DFT results

SrAgPd2Ga (I-4m2) by DFT-r2SCAN => volume 21.0 Å³/atom